DFT results

When PbZnSeTe (#10) is calculated with vdW-DF2, the volume is 30.7 Å³/atom.